Simulation summary

compound; space group; case; functional; remark; result; measured
Rb2Pt3S4; Fmmm; -; r²SCAN; -; computed band gap 1.63 eV; -
silver zinc fluoride Ag2ZnF5; Cmcm; (001) slab, 10.6 Å film; r²SCAN; -; "mean distance to the nearest neighbour 2.051 Å; distance between the film's outermost nuclei 8.747 Å; shortest distance between two atoms 1.926 Å"; -
Y2Pt6Al intermetallic; C2/m; -; HSE06; doubtful: it includes the strain energy of another functional's geometry; formation energy -1.24 eV per atom; -
Rh3CoAl4; P4/mmm; -; optB86b-vdW; -; "density of states within about 0.4 eV of the Fermi level 0.318 states/eV per atom; spin polarisation near the Fermi level 6.91 %; largest spin moment on one atom 0.320 μB"; -
yttrium gallium telluride Y2GaTe; R-3m; (10-10) slab, 9.3 Å film; HSE06; -; work function 3.16 eV; -
magnesium lanthanum silicide MgLaSi2; I41/amd; (110) slab, 7.6 Å film; PBEsol; -; work function 3.69 eV; -
CsGaSe2; C2/c; Cl substituting for Se, 1 in 16; PBEsol; -; "computed widest gap near the Fermi level 1.295 eV; computed gap between filled and empty levels 0.394 eV"; -
titanium tungsten aluminum carbide Ti3WAl2C2; P3m1; (11-20) slab, 6.0 Å film; HSE06; -; density of states within about 0.2 eV of the Fermi level 0.364 states/eV per atom; -
YCuIn; P-62m; (10-10) surface, 6.4 Å film; SG4; -; work function 3.12 eV; -
4H-germanium; -; Br_Ge defect (site 2 of 2), 1 in 32; HSE06; -; computed gap between filled and empty levels 0.000 eV; -
CrRh5 intermetallic; P-62m; (10-10) slab, 4.0 Å film; PBEsol; -; computed band gap 0.00 eV; -
LaAl intermetallic; Cmcm; Sn_Al defect (10-fold site), 1 in 16; PBEsol; -; density of states within about 0.4 eV of the Fermi level 0.729 states/eV per atom; -
MgLaCu2 intermetallic; P63/mmc; -; HSE06; -; density of states within about 0.2 eV of the Fermi level 0.617 states/eV per atom; -
Co2Al5 intermetallic; P63/mmc; -; HSE06; -; formation energy -0.35 eV per atom; formation enthalpy = -70 kcal/mol (298 K)
CdHg2Se2Te; Cmc21; (110) slab, 13.2 Å film; PBEsol; -; electron affinity 4.64 eV; -
Sn2GeSiO8; P2/m; -; MACE-MPA-0 (machine-learned potential); -; formation energy -1.96 eV per atom; -
TiAl6 intermetallic; C2/m; (100) slab, 4.7 Å film; PBEsol; doubtful; density of states within about 0.2 eV of the Fermi level 0.633 states/eV per atom; -
α-tin; Fd-3m; Nb_Sn defect, 6.25% Nb; PBEsol; -; density of states within about 0.4 eV of the Fermi level 0.423 states/eV per atom; -
wolframite-type ScTaO4; P2/c; Br substituting for O (next to 2 Sc and 1 Ta), 1 in 16; HSE06; doubtful: differences from other cells or methods may come from unequal k-meshes, smearings or other settings; largest spin moment on one atom 0.316 μB; -
Sc4Zr5; I4/mmm; Mo substituting for Zr (next to 4 Sc and 8 Zr), 1 in 15; vdW-DF3-opt1; -; density of states within about 0.4 eV of the Fermi level 1.386 states/eV per atom; -
SrCaPt; F-43m; neutral Ca-on-Sr antisite, 48-atom cell, from the pure elements; r2SCAN+rVV10; -; formation energy -0.19 eV; -
Mg4Zr5 intermetallic; I4/mmm; neutral V_Zr defect (next to 6 Mg and 6 Zr), 27-atom cell, Zr-rich; WC; doubtful: it includes the strain energy of another functional's geometry; formation energy 1.84 eV; -
HfAuAg intermetallic; P4/nmm; -; PBEsol; -; computed band gap 0.00 eV; -
La3In5; Cmcm; Ga substituting for In (site 2 of 3), 10% Ga; PBEsol; -; density of states within about 0.4 eV of the Fermi level 0.767 states/eV per atom; -